First-principles data

| Compound | System | Method | Remark | Energy of reaction with all species adsorbed separately [eV] |
|---|---|---|---|---|
| surface reaction CH3CH2I(ads) → CH2CH2I(ads) + H(ads) on Ir(111) precovered with 1.9 ethylcyclopentadienyl groups per nm² | 1.61 nm² cell | RPBE//rev-vdW-DF2 | not checked against measurements | 0.07 |
| CH3CH2OH(ads) → CH3CHOH(ads) + H(ads) on Rh(111) at a CH2CHCH2 precoverage of 3.0 nm⁻² | 1.01 nm² cell | rev-vdW-DF2 | not checked against measurements | 0.17 |